At the r2SCAN+rVV10 level, LaGaBiSb in C2221 shows a magnetic moment of 0.00 μB per atom.
At the r2SCAN+D4 level, Te₃SeO₈ in #2 shows a magnetic moment of 0.00 μB per atom.